Computed values

B2 Ba2 Ca1 S2 Se4 (P-1, #2) by DFT (LDA) (remark: doubtful: it includes the strain energy of another functional's geometry) -> energy of mixing ΔE_mix (reference states: Ba2CaB2S6 and Ba2CaB2Se6, both in space group C2/m) -2.766 meV per atom